{"formula": "triclinic ordered CdAlSi0.5Ge0.5N3", "sg": "P1", "xc": "r2SCAN meta-GGA", "me* [mₑ]": 0.29}
{"formula": "tetragonal LaCoNiP2", "sg": "I-4m2", "xc": "HSE06 hybrid DFT", "total magnetic moment per atom [Bohr magnetons per atom]": 0.44}
{"formula": "ScZr2Mg", "sg": "I-4m2", "xc": "PET-OMAD-S (machine-learned potential)", "isotropic shear modulus μ (Hill approximation) [GPa]": 37.25, "Young's modulus E in the Hill approximation [GPa]": 95.77, "second-order elastic constant C11 [GPa]": 95.80, "second-order elastic constant C12 [GPa]": 67.85, "second-order elastic constant C13 [GPa]": 54.77, "second-order elastic constant C33 [GPa]": 124.7}
{"formula": "Ti2AuZn", "sg": "I4/mmm", "xc": "r2SCAN meta-GGA", "(ρλ)_ab [10⁻¹⁶ Ω m²]": 5.828, "product of resistivity and electron mean free path along the c direction [10⁻¹⁶ Ω m²]": 12.45}